First-principles data

the study of a defect (r2SCAN, against HSE06's band edges) gives Co at an interstitial site in beta-AlF3 a formation energy of the defect with the Fermi level at mid-gap, under growth conditions that favour it of 2.78 eV and a midgap interstitial formation energy E_form relative to the elemental phase of 2.78 eV. DD-RSH-CAM with spin-orbit coupling gives ordered In0.5GaAl0.5O3 (Pna21) a calculated band gap of 5.69 eV. r2SCAN+rVV10 predicts that NaSCN (Pnma) has an E_form of -0.45 eV per atom. In experiments on NaSCN (Pnma), the formation enthalpy is -41.73 kcal/mol (thiocyanate, 298 K). HSE06, as a correction to r2SCAN+rVV10 predicts that Ag2GeSeS2 (100) (Cmc21) (atoms: as cut) has an IP (HSE06) of 5.41 eV and an EA (HSE06) of 3.83 eV. r2SCAN predicts that LaPdCu (P-6m2) has a mean atomic volume of 21.6 Å^3/atom. r2SCAN+rVV10 predicts that Hg8Cd15TcSe16S8 (P1) has a crystal density of 6.20 g/cm3, an energy relative to competing phases of 84 meV atom⁻¹, an atomisation energy per atom of 2.60 eV per atom and a D(E_F) of 0.00 per eV per atom. r2SCAN+U predicts that Sr2MnZrO6 (211) (Fm-3m) has an OH adsorption energy of -0.28 eV. PBEsol gives ZnAu2O4 (I41/amd) an E_form of -0.45 eV per atom. BEEF-vdW, on RPBE's structures predicts that Ti3Nb3Sn2 (10-11) (R32) has a ΔE_ads of H* (DFT, BEEF-vdW) of -0.99 eV, an OH adsorption energy (BEEF-vdW) of -2.32 eV and a BEEF-vdW adsorption energy of H relative to that of OH of 1.33 eV. r2SCAN+rVV10 predicts that CrB-type ScSi has an E_form of -0.89 eV per atom. an estimate of Ce³⁺'s light (r2SCAN+U ΔSCF and a learned potential's force constants, scaled to measurement) gives BaGa2B2O7 (Cmcm) an estimated Ce³⁺ 5d–4f photoluminescence (PL) energy of 4.21 eV. rev-vdW-DF2 gives InSiSe3 (P-31m) a magnetic moment of 0.00 μB per atom. r2SCAN gives ordered Sr0.5Ca0.5NiZn (Pmc21) a modulus of rigidity of 22 GPa and a modulus of elasticity in tension of 59 GPa. the study of doping limits (r2SCAN+rVV10, against HSE06's band edges) gives CdSnP2 chalcopyrite an n-type dopability limit below the conduction-band minimum (CBM) of -0.28 eV, an E_pin(p-type) − E_VBM of 0.13 eV and a larger of the n-type and p-type doping limits of 0.13 eV. r2SCAN predicts that HfAs2 (Pnma) has a formation energy E_f of the most favorable swap defect between two different elements of 3.21 eV. r2SCAN predicts that half-Heusler MgNiBi has a calculated band gap of 0.00 eV.